Ag2 Cd1 Ge1 Se2 Te2 (space group C2), biaxially strained by -1.5% in the (100) plane; DFT (PBEsol); atomic volume: 28.0 Å^3/atom
Ag2 In4 Y1 (space group P4/mmm); PET-MAD-S 1.6 (machine-learned potential); atomic volume: 23.4 Å^3/atom
Si1 Ti5 (space group R32); HSE12s; atomic volume: 16.0 Å^3/atom
Ba1 O3 Sr2 (space group P-3m1); DFT (PBEsol); atomic volume: 18.0 Å^3/atom
MgCd3Te4 (space group P3m1), +1% uniaxial strain along [1-100]; DFT (r2SCAN); atomic volume: 35.0 Å^3/atom
Bi2 In2 Se5 (space group P-3m1), biaxially strained by -4.5% in the (0001) plane; SevenNet-0+D3(BJ) (machine-learned potential); atomic volume: 25.9 Å^3/atom
Sr2SeH2 (space group I4/mmm); optB88-vdW; atomic volume: 20.4 Å^3/atom
Al1 As2 In3 P2 (space group P3m1); mBEEF; atomic volume: 25.7 Å^3/atom